At the MACE-MPA-0 (machine-learned potential) level, BaCaGa [P4/nmm] shows an elastic constant C44 of 9.38 GPa, a Poisson's ratio (Hill average) of 0.291, a longitudinal speed of sound in a polycrystal of 3.102 km/s, a transverse speed of sound in a polycrystal of 1.683 km/s and an elastic Debye temperature of 167.8 K.
At the PET-MAD-S 1.6 (machine-learned potential) level, tetragonal AuIr3Y4 [#123] shows an elastic constant C44 of 48.12 GPa and a Poisson's ratio (Hill average) of 0.349.
According to DFT-PBEsol, cubic InScFr2Cl6 [#225] has an elastic constant C44 of 3.80 GPa, a Poisson's ratio (Hill average) of 0.341, a longitudinal speed of sound in a polycrystal of 2.747 km/s, a transverse speed of sound in a polycrystal of 1.348 km/s and an elastic Debye temperature of 141.3 K.
At the SevenNet-0+D3(BJ) (machine-learned potential) level, SnSi5C6 [R3] shows an elastic constant C44 of 100.2 GPa, a Poisson's ratio (Hill average) of 0.272 and a Vickers hardness (empirical estimate) of 17.38 GPa.
According to EAM (force field), tetragonal Ni2PtCo3 [#141] has an elastic constant C44 of 100.1 GPa, a Poisson's ratio (Hill average) of 0.350, a longitudinal speed of sound in a polycrystal of 4.801 km/s, a transverse speed of sound in a polycrystal of 2.303 km/s and an elastic Debye temperature of 342.3 K.
At the PET-OMat-S (machine-learned potential) level, tetragonal GaPdLa2 [#123] shows an elastic constant C44 of 17.63 GPa, a Poisson's ratio (Hill average) of 0.345, a longitudinal speed of sound in a polycrystal of 3.409 km/s, a transverse speed of sound in a polycrystal of 1.657 km/s and an elastic Debye temperature of 187.2 K.
According to PET-OMat-S (machine-learned potential), Be3Zn4Te7 [R3m] has an elastic constant C44 of 23.40 GPa and a Poisson's ratio (Hill average) of 0.265.
At the PET-MAD-S 1.6 (machine-learned potential) level, hexagonal PdPt2La3Mg3 [#189] shows an elastic constant C44 of 32.22 GPa, a Poisson's ratio (Hill average) of 0.324, a longitudinal speed of sound in a polycrystal of 3.499 km/s, a transverse speed of sound in a polycrystal of 1.788 km/s and an elastic Debye temperature of 207.4 K.
At the PET-OMat-S (machine-learned potential) level, trigonal Ir3Si2 [#164] shows an elastic constant C44 of 144.5 GPa, a Poisson's ratio (Hill average) of 0.307, a longitudinal speed of sound in a polycrystal of 5.107 km/s, a transverse speed of sound in a polycrystal of 2.693 km/s and an elastic Debye temperature of 368.1 K.
At the PET-OMat-S (machine-learned potential) level, tetragonal CuAu2Ti [#123] shows an elastic constant C44 of 76.39 GPa and a Poisson's ratio (Hill average) of 0.396.
According to MACE-MPA-0 (machine-learned potential), tetragonal AgKC2 [#123] has an elastic constant C44 of 8.12 GPa and a Poisson's ratio (Hill average) of 0.280.
According to PET-OMat-S (machine-learned potential), Hg2Zn3S4Se [I-4m2] has an elastic constant C44 of 34.90 GPa, a Poisson's ratio (Hill average) of 0.311, a longitudinal speed of sound in a polycrystal of 3.999 km/s, a transverse speed of sound in a polycrystal of 2.096 km/s and an elastic Debye temperature of 244.0 K.
According to SevenNet-l3i5 (machine-learned potential), tetragonal Ni6RhW [#139] has an elastic constant C44 of 130.2 GPa, a Poisson's ratio (Hill average) of 0.354, a longitudinal speed of sound in a polycrystal of 5.543 km/s, a transverse speed of sound in a polycrystal of 2.632 km/s and an elastic Debye temperature of 385.8 K.
At the Stillinger-Weber (force field) level, tetragonal ordered Cd0.25Zn0.75Se [#121] shows an elastic constant C44 of 32.43 GPa, a Poisson's ratio (Hill average) of 0.300, a longitudinal speed of sound in a polycrystal of 4.364 km/s, a transverse speed of sound in a polycrystal of 2.333 km/s and an elastic Debye temperature of 269.3 K.
According to DFT-PBEsol, tetragonal In2CuAgS4 [#121] has an elastic constant C44 of 29.61 GPa, a Poisson's ratio (Hill average) of 0.363, a longitudinal speed of sound in a polycrystal of 4.461 km/s, a transverse speed of sound in a polycrystal of 2.070 km/s and an elastic Debye temperature of 247.0 K.
According to DFT-PBEsol, tetragonal SnCu2MgTe4 [#111] has an elastic constant C44 of 21.61 GPa and a Poisson's ratio (Hill average) of 0.345.
At the PET-OMat-S (machine-learned potential) level, rhombohedral CrTi3N4 [#166] shows an elastic constant C44 of 158.1 GPa, a Poisson's ratio (Hill average) of 0.262, a longitudinal speed of sound in a polycrystal of 8.879 km/s, a transverse speed of sound in a polycrystal of 5.045 km/s and an elastic Debye temperature of 791.5 K.
According to PET-MAD-S 1.6 (machine-learned potential), tetragonal Ru3Nb2Ti [#123] has an elastic constant C44 of 63.13 GPa, a Poisson's ratio (Hill average) of 0.341, a longitudinal speed of sound in a polycrystal of 5.246 km/s, a transverse speed of sound in a polycrystal of 2.579 km/s and an elastic Debye temperature of 345.6 K.
At the MACE-MPA-0 (machine-learned potential) level, ZrTaRu [I4mm] shows an elastic constant C44 of 70.56 GPa, a Poisson's ratio (Hill average) of 0.342, a longitudinal speed of sound in a polycrystal of 4.909 km/s, a transverse speed of sound in a polycrystal of 2.404 km/s and an elastic Debye temperature of 307.8 K.
According to PET-MAD-S 1.6 (machine-learned potential), LaScVAsO8 [I-4m2] has an elastic constant C44 of 49.56 GPa, a highest zone-centre vibration of the computed cell of 897.0 cm⁻¹, an energy of mixing from Sc2VAsO8 and La2VAsO8 in the I-4m2 structure of 43.97 meV/atom, a Poisson's ratio (Hill average) of 0.330, a longitudinal speed of sound in a polycrystal of 6.451 km/s and a transverse speed of sound in a polycrystal of 3.250 km/s.
At the PET-OMat-S (machine-learned potential) level, hexagonal Sn3Pd2IrLa3 [#189] shows an elastic constant C44 of 43.24 GPa, a Poisson's ratio (Hill average) of 0.309, a longitudinal speed of sound in a polycrystal of 3.873 km/s, a transverse speed of sound in a polycrystal of 2.035 km/s and an elastic Debye temperature of 234.9 K.
According to MACE-MPA-0 (machine-learned potential), hexagonal BiSnTi4N2 [#187] has an elastic constant C44 of 64.67 GPa, a Poisson's ratio (Hill average) of 0.261, a longitudinal speed of sound in a polycrystal of 5.391 km/s, a transverse speed of sound in a polycrystal of 3.065 km/s and an elastic Debye temperature of 411.4 K.
At the DFT-r2SCAN level, rhombohedral Sc3Y5P8 [#166] shows an elastic constant C44 of 75.61 GPa, a Poisson's ratio (Hill average) of 0.217, a longitudinal speed of sound in a polycrystal of 6.687 km/s, a transverse speed of sound in a polycrystal of 4.019 km/s and an elastic Debye temperature of 476.6 K.
At the EAM (force field) level, tetragonal AgAuZr2 [#123] shows an elastic constant C44 of 44.10 GPa, a Poisson's ratio (Hill average) of 0.403, a longitudinal speed of sound in a polycrystal of 4.033 km/s, a transverse speed of sound in a polycrystal of 1.627 km/s and an elastic Debye temperature of 199.5 K.